Calculated properties

Compound & Symmetry & Case & Theory & Remark & Result \\
\hline
Be$_2$CdSe$_3$ & Cc, No. 9 & - & MS0 & - & calculated bandgap 2.97 eV \\
Nb6Mo5Ru & Immm & (001) surface, 13.5 Å film & r²SCAN+D3(BJ)-ATM & - & work function φ 4.51 eV \\
Ga8Se3S5 & Cm & - & rev-vdW-DF2 & - & volumetric mass density 4.304 g/cm³; average nearest-neighbor distance 2.377 Å; a-axis length 32.17 Å; b 3.673 Å; c-axis length 6.353 Å; β angle of the conventional unit cell 101.0 deg \\
SrMg2Pt & R3m & - & optB88-vdW & doubtful: it includes the strain energy of another functional's geometry & E$_f$ -0.56 eV atom⁻¹ \\
Ga$_2$Mg$_5$Rh$_4$ & P$\bar{1}$, No. 2 & neutral Rh monovacancy (11-fold site), 33 atoms per supercell & DFT (r2SCAN) & - & mean radial displacement of the defect's first coordination shell (positive outward) 0.014 Å; maximum atomic displacement in the host lattice 0.417 Å \\
BaFeLa$_2$S$_5$ & I4/mcm, No. 140 & Al on the Fe site, 1-in-4 replacement & HSEsol & - & calculated occupied-unoccupied gap 0.031 eV; total spin magnetic moment of the cell 11 Bohr magnetons; largest on-site spin moment 3.339 Bohr magnetons \\
Fr3HBr2 & P-3m1 & - & DFT (r2SCAN) & - & volume per atom 46.2 Å³/atom \\
In$_4$Pd$_3$Pt & R$\bar{3}$m, No. 166 & neutral Pt monovacancy, pure-element reservoirs, 32-atom supercell & DFT (r2SCAN) & - & formation energy E$_f$ 1.02 eV \\
MoTaW$_2$ & Imm2, No. 44 & neutral W on the Mo site, 36 atoms per supercell & DFT (PBEsol) & - & average DOS within approximately ±0.4 eV of the Fermi level 0.420 states/eV per atom \\
AlAsGaIn$_3$Sb$_4$ & Pm, No. 6 & - & DFT (PBEsol) & - & calculated bandgap 0.00 eV \\
Nb2Co3Al & P63/mmc & (10-10) surface, 4.2 Å film & HSEsol & - & calculated bandgap 0.00 eV \\
PtSe$_3$TaTe & Cm, No. 8 & 2D form, 2 layers thick & r²SCAN+D3(BJ) & - & energy of cleavage 0.44 J/m2 \\
LaCo2Zn5 & Immm & neutral Zn interstitial, 32-atom cell & DFT-LDA & - & average DOS within approximately ±0.4 eV of the Fermi level 0.664 states/eV per atom \\
Au$_2$GaScZn$_2$ (11$\bar{2}$0) & P$\bar{3}$m1, No. 164 & 8.9 Å thin film & r²SCAN+SOC & doubtful: it includes the strain energy of another functional's geometry & surface energy γ 1.04 J/m2 \\
SbSe$_3$Si & - & neutral Sb monovacancy in a sheet, 30 atoms per supercell & DFT-LDA & - & work function φ 5.57 eV \\
LaZr8 & I4/mmm & (001) surface, 9.0 Å film & hybrid DFT (HSE06) & doubtful & average DOS within approximately ±0.2 eV of the Fermi level 1.325 states/eV per atom \\
CoPt$_5$ (101) & P4/mmm, No. 123 & 10.6 Å thin film & DFT (r2SCAN) & - & net spin moment 0.59 Bohr magnetons per atom \\
AsIn$_4$P$_3$ (11$\bar{2}$0) & R3m, No. 160 & 10.5 Å thin film & DFT (PBEsol) & - & VBM depth below vacuum 5.10 eV \\
SnTi$_3$ & Pm$\bar{3}$m, No. 221 & Ta on the Sn site, 1-in-8 replacement & r²SCAN-L & doubtful: it includes the strain energy of another functional's geometry & ΔE$_{sub}$ 1.00 eV \\
AlCuPd$_2$ (100) & I4/mmm, No. 139 & 6.0 Å thin film & hybrid DFT (HSE06) & doubtful: it includes the strain energy of another functional's geometry & surface energy γ 1.52 J/m2 \\
AgInIrMg (110) & F$\bar{4}$3m, No. 216 & 9.1 Å thin film & DFT (r2SCAN) & - & surface energy γ 1.08 J/m2 \\
HfNb$_2$Sn$_2$Zr (100) & I4mm, No. 107 & 4.0 Å thin film & SOGGA & - & average DOS within approximately ±0.2 eV of the Fermi level 1.368 states/eV per atom \\
kyanite (Al$_2$O$_5$Si) & - & Zn on the Al site (site 2 of 4), 1-in-8 replacement & SCAN & - & total spin magnetic moment of the cell 1 Bohr magnetons; largest on-site spin moment 0.332 Bohr magnetons \\
Pb$_3$S$_2$Se & Immm, No. 71 & - & HISS & - & calculated bandgap 0.97 eV \\
GeV$_7$ (100) & I4/mmm, No. 139 & 4.2 Å thin film & vdW-DF2 & - & work function φ 4.59 eV \\
HfSnW$_2$ & P2$_1$/m, No. 11 & - & DFT (PBEsol) & - & a-axis length 4.523 Å; b 3.335 Å; c-axis length 9.972 Å; volumetric mass density 15.06 g/cm³; average nearest-neighbor distance 2.755 Å; average nearest-neighbor distance around W (CN = 8) 2.804 Å \\
AuCuSn$_2$ (11$\bar{2}$0) & R$\bar{3}$, No. 148 & 11.0 Å thin film & HSE12s & doubtful: it includes the strain energy of another functional's geometry & surface energy γ 0.73 J/m2 \\
Mn4AuC2As & P-6m2 & neutral C vacancy, 32-atom cell & r²SCAN+rVV10 & - & average DOS within approximately ±0.4 eV of the Fermi level 0.428 states/eV per atom; spin polarization ratio near the Fermi energy -24.50 %; total spin magnetic moment of the cell 42.21 Bohr magnetons; largest on-site spin moment 3.172 Bohr magnetons \\
KNCO & R3m & Ge substituting for N, 1 in 16 & DFT (r2SCAN) & doubtful: it includes the strain energy of another functional's geometry & ΔE$_{sub}$ 4.25 eV \\
BaBiI$_6$Li & P312, No. 149 & - & SevenNet-l3i5 (machine-learned potential) & - & volume per atom 45.4 Å³/atom \\
InAl3P2Sb2 & C2 & - & PBEsol+D3(BJ) & - & calculated bandgap 1.10 eV \\
Ca$_2$Mg$_9$Sr & R$\bar{3}$m, No. 166 & neutral Mg monovacancy (site 3 of 3), 48 atoms per supercell & WC & - & average DOS within approximately ±0.4 eV of the Fermi level 0.627 states/eV per atom \\